DFT results

PbSn$_{2}$HgSe$_{4}$ in #74, Imma-ordered, unlike-pair fraction 62% / TM (remark: doubtful: it includes the strain energy of another functional's geometry) / ΔE relative to the P2/m configuration: 1.175 meV/atom
TaMnCoAl in #216, +2.4% isotropic strain within the (110) plane / HSE06 / V/N: 13.2 Å³ per atom
Ti3GaN2 in P63/mmc, at 5 GPa / HSE06 / theoretical band gap E$_{g}$: 0.00 eV
RbK7O4 in Imm2 / LDA (remark: doubtful) / hole effective mass m$_{h}$* harmonically averaged over directions: 3.051 mₑ